DFT results

Compound  Symmetry  Method  Formation energy [eV/atom]
SrLiAuGeS2Se2  P1  rev-vdW-DF2  -0.96
CoMoTa2  #123  PET-OMat-S (machine-learned potential)  -0.16